r2SCAN+rVV10 run on Hg6CdAs4Br6 [Pa-3] finished: formation energy = -0.46 eV per atom